## Cu8O3Se [F-43m]
r²SCAN results
energy of formation: -0.25 eV/atom

## AlInTe3 [R3c]
SCAN results
remark: doubtful: it includes the strain energy of another functional's geometry
energy of formation: -0.32 eV/atom

## Li3S2SbSe2 [Fmm2]
PBEsol results
energy of formation: -0.79 eV/atom

## CuSi3Sr [I4mm]
MACE-MPA-0 (machine-learned potential) results
energy of formation: -0.27 eV/atom